Ru (P63/mmc), solute W on the (0001) surface, unreconstructed, with the A step (close-packed, with a square microfacet), on the vicinal (01-19) surface with terraces 10.5 Å wide on average, between A and B steps in turn, one W per 8.1 Å of step, with W in place of a top-layer Ru atom at the step's foot by PBEsol -> W magnetic moment 0.0 Bohr magnetons